DFT results

compound	method	remark	hopping diffusion barrier E_hop along the lowest-barrier direction [eV]
single Cu adatom on Ru_1ML/Cu(111) (pseudomorphic)	DFT (PBEsol)	not checked against measurements; the adatom is metastable, as it's lower once it enters or rearranges the surface; a lower route may have been missed; the adatom is partly embedded, or the surface buckles under it; the added element's arrangement is assumed	0.340